* Ne (space group Im-3m): RS-DDH+SOC theoretical band-gap energy 21.13 eV; vs observed: Ne (solid, Fm-3m): band gap = 21.4 eV (between occupied and unoccupied single-particle bands)
* PbScIO6 (space group P312): QSGW theoretical band-gap energy 4.92 eV
* BiTi7 (space group I4/mmm), -1.5% biaxial strain parallel to (110): LDA electronic density of states near the Fermi level (within about 0.2 eV) 1.388 states/eV per atom
* Mn5Ga (space group Cmmm), -0.5% biaxial strain in the (001) plane: MACE-MPA-0 (machine-learned potential) (remark: doubtful: it relaxed to a cell whose proportions differ from the given one's by over 8%) energy difference ΔE with respect to the unstrained lattice 0.502 meV atom⁻¹, mean biaxial stress (tension positive) -1.365 GPa
* SnPbS2 (space group Amm2), +1% biaxial strain parallel to (001): r2SCAN+rVV10 unit-cell parameter a 4.188 Å, lattice parameter b 4.142 Å, c 11.60 Å, calculated density 6.438 g cm⁻³, ⟨d_NN⟩ 2.626 Å, shortest S–X distance (X in the first shell) 2.521 Å; vs observed: SnPbS2 (teallite, Pnma): density = 6.36 g/cm³ (measured on mineral)
* Au2KP (space group I-42d), -0.75% biaxial strain parallel to (001): vdW-DF-C09 (remark: doubtful) electron effective mass m* 0.15 m₀
* Cu2SnTe3 (space group Cc), P1 order: PBEsol electronic density of states near the Fermi level (within about 0.4 eV) 0.252 states/eV per atom, ΔE relative to the Imm2 configuration 0.963 meV atom⁻¹
* Zn3Mg3SeTe5 (space group P3m1): PBEsol heat of formation -0.61 eV per atom
* Hg3SnS4 (space group P-43m), +2% biaxial strain parallel to (001): LDA (remark: doubtful: the gap is so narrow that the bands may be inverted) electron effective mass m* 0.27 m₀
* NiIrFeV (space group Pmmm), +1% biaxial strain parallel to (001): r2SCAN (remark: doubtful) magnetic moment per atom 0.44 μB per atom
* CoPd4Ni2Cu (space group P4mm), +2% biaxial strain in the (001) plane: HSE06 (remark: doubtful: it relaxed to a cell whose proportions differ from the given one's by over 8%) magnetic moment per atom 0.71 μB per atom
* AlScMgTe4 (space group I-4): rVV10 volume 34.9 Å³ per atom
* AuSrO2 (space group C2/m), under uniaxial strain of -1.5% in the [010] direction, other dimensions fixed: r2SCAN0 theoretical E_g^dir 4.002 eV
* α-quartz SiO2 (space group P3_221), [0001], [11-20] shear strain component = +4.5%: r2SCAN theoretical band-gap energy 6.49 eV; vs observed: unstrained SiO2 (α-quartz, P3121): band gap = 8.9 eV
* Bi4Pb4Se5Te5 (space group Pm), +1.6% biaxial strain parallel to (001): rev-vdW-DF2 volume 32.2 Å³ per atom
* SnAg2Cu3 (space group Amm2), +1.2% [100] uniaxial strain: PBEsol electronic density of states near the Fermi level (within about 0.2 eV) 0.296 states/eV per atom, energy difference ΔE with respect to the unstrained lattice 0.508 meV atom⁻¹, applied uniaxial stress (σ > 0 for tension) 0.826 GPa